DFT results

Compound; Space group; Method; Heat of formation [eV per atom]
monoclinic CuNbO4; P2_1/m; DFT (r2SCAN); -1.77